Simulation summary

When ScZrMo2C3 in Cm is calculated with DFT (r2SCAN), the nearest neighbours (Mo–C) is 2.05 Å, the nearest neighbours (Zr–C) is 2.22 Å and the nearest neighbours (Sc–C) is 2.24 Å.
When Ca4MgPd5 in P4/mmm is calculated with DFT (r2SCAN), the nearest neighbours (Mg–Pd) is 2.81 Å and the nearest neighbours (Ca–Pd) is 3.01 Å.
When MnIrSi in Pnma is calculated with DFT (r2SCAN), the nearest neighbours (Ir–Si) is 2.34 Å and the nearest neighbours (Mn–Si) is 2.68 Å.
When Ba2AuAl7 in P4mm is calculated with DFT (r2SCAN), the nearest neighbours (Au–Al) is 2.63 Å, the nearest neighbours (Al–Al) is 2.71 Å and the nearest neighbours (Ba–Al) is 3.42 Å.